We ran r2SCAN+rVV10 on the (01-12) surface of Cd$_{2}$NaSe$_{2}$Te$_{2}$Y (P-3m1) and found that its surface energy is 0.45 J/m2.

When the (100) surface of O$_{5}$RuSr$_{3}$ (P4/mbm) is calculated with r2SCAN, the surface energy is 0.90 J/m2.